Simulation summary

Q: What does HSE06 give for gallium arsenate (GaAsO4) (space group I-4) (lattice fixed to that of AlAsO4)?
A: The calculated min. direct gap is 5.913 eV.

Task: estimate the r2SCAN result for Ba3Ca (space group P4/mmm) (lattice fixed to that of Ba3Sr) (remark: doubtful).
Answer: intrinsic resistivity at 300 K 126.8 μΩ-cm

Q: What does PBEsol give for CuPt-ordered Ga2AsSb (space group R3m) (remark: without LO-TO splitting)?
A: The top zone-centre optical mode is 249 cm^-1.

Q: What does LDA give for Ni3In (space group Pm-3m) (uniaxial ε_[110] = +2%, ε_⊥ = 0)?
A: The DOS within ~0.2 eV of E_F is 1.211 states/eV per atom, the mean Fermi velocity ⟨v_F⟩ is 2.081 10⁵ m/s, the spin polarisation in the vicinity of the Fermi level is -37.61 % and the largest atomic spin magnetic moment is 0.212 Bohr magnetons.